Computed values

r²SCAN predicts that NiAl2 (C2/m) (+1.5% biaxial strain in the (100) plane) has a length of lattice vector a of 13.26 Å, a lattice parameter b of 2.821 Å, a c of 4.527 Å, a mass per unit volume of 4.606 g/cc, a nearest-neighbor distance averaged over all atoms of 2.471 Å and a minimum first-shell distance around Ni of 2.439 Å.

HSE06 gives TaRh3Co3Al (Amm2) (+2.25% shear deformation between [001] and [010]) a computed bandgap energy of 0.0 eV.

rigid-ion Morse (force field) gives tetragonal calcium titanate ([110] axis strained uniaxially by -0.75%) a softest optical mode frequency at q = 0 (negative if unstable) of -93.52 cm⁻¹.

AM05 gives tetragonal tungsten bronze K2LaNb5O15 (P4/mbm) (-2.4% biaxial strain parallel to (001)) an electron band mass of 0.65 m_e.

r²SCAN gives Nb3W2Mo3 (Immm) a maximum first-shell Nb–neighbour separation r_max of 3.205 Å.

r²SCAN predicts that In2Tl2Al3As7 (R3m) has an average volume per atom of 27 Å³/atom.

PBEsol gives Ru2Co3Ga (Cmmm) (lattice fixed to that of Fe2Co3Ga) a N(E) within ~0.2 eV of E_F of 1.112 states/eV per atom, a spin polarization P close to the Fermi level of -9.58 % and a highest spin magnetic moment among all atomic sites of 0.972 μ_B.

PBEsol gives SrPt2GaAl (I-4m2) a softest optical mode frequency at q = 0 (negative if unstable) of 93.14 cm⁻¹.